Task: estimate the r2SCAN result for an In atom (bonded to 4 O; to 5 O without the defect; 3.31 Å from the defect) at interstitial H (charge -1; as H on metal; nearest metals Ga at 1.7 Å, In at 2.0 Å, In at 2.7 Å, Ga at 3.1 Å and Ga at 3.1 Å) in amorphous InGaZnO$_4$ cooled from the melt at 270 K/ps (remark: such values missed their lab check, which had only other elements; a learned potential made the glass; usually not the lowest form at this charge).
Answer: quadrupole coupling C_Q of ¹¹⁵In 294 MHz and field-gradient asymmetry η 0.57